At the r²SCAN level, amorphous Al₂₁.₈Zr₁₁.₇La₄.₁O₆₂.₃ (remark: a learned potential made the glass) shows a static relative permittivity εr of 15.4.
At the r²SCAN level, amorphous Ta₂₂Al₆.₃W₁.₈O₆₉.₉ (remark: a learned potential made the glass) shows a static relative permittivity εr of 14.8.
At the r²SCAN level, amorphous Al₂₈.₁Hf₉.₉O₆₂ (remark: a learned potential made the glass) shows a static relative permittivity εr of 10.8.
At the r²SCAN level, melt-quenched amorphous 78.5HfO2·10.5Al2O3·11SrO (remark: a learned potential made the glass) shows a static relative permittivity εr of 16.7.
According to r²SCAN, amorphous Hf₁₅.₅Si₁₁.₇Al₃.₈Y₃.₅O₆₅.₅ (remark: a learned potential made the glass) has a static relative permittivity εr of 12.1.
At the r²SCAN level, amorphous SiN:H (66 at.% Si, 6 at.% N and 28 at.% H, 2.152 g/cc) (remark: a learned potential made the glass) shows a static relative permittivity εr of 13.8.
At the r²SCAN level, amorphous La₁₃.₉Al₁₁Hf₆.₂Nb₅.₅O₆₃.₄ (remark: a learned potential made the glass) shows a static relative permittivity εr of 18.3.
At the r²SCAN level, amorphous In20Ge13Sb8Se59 (remark: a learned potential made the glass) shows a static relative permittivity εr of 19.7.
According to r²SCAN, amorphous Si62C38 at 2.505 g/cm³ (remark: a learned potential made the glass) has a static relative permittivity εr of 15.8.
According to r²SCAN, amorphous Si₂₁.₁Al₁₉.₅O₃₅.₇N₂₃.₈ (remark: a learned potential made the glass) has a static relative permittivity εr of 8.09.
At the r²SCAN level, amorphous In₁₉.₂Sn₈.₂W₆.₈O₆₅.₈ (remark: a learned potential made the glass) shows a static relative permittivity εr of 18.6.
According to r²SCAN, amorphous Al50Mg23Hf22Nb5 oxide (remark: a learned potential made the glass) has a static relative permittivity εr of 11.9.
According to r²SCAN, melt-quenched amorphous 35.8HfO2·17.9Ta2O5·31.8ZrO2·14.6La2O3 (remark: a learned potential made the glass) has a static relative permittivity εr of 22.0.
According to r²SCAN, amorphous gallium-germanium-arsenic-selenium (16 at.% Ga, 23 at.% Ge, 22 at.% As and 39 at.% Se) (remark: a learned potential made the glass) has a static relative permittivity εr of 15.1.
According to r²SCAN, amorphous Zr47Ti31Hf11Mg11 oxide (remark: a learned potential made the glass) has a static relative permittivity εr of 24.0.
At the r²SCAN level, amorphous germanium-sulfur (38 at.% Ge and 62 at.% S) (remark: a learned potential made the glass) shows a static relative permittivity εr of 8.51.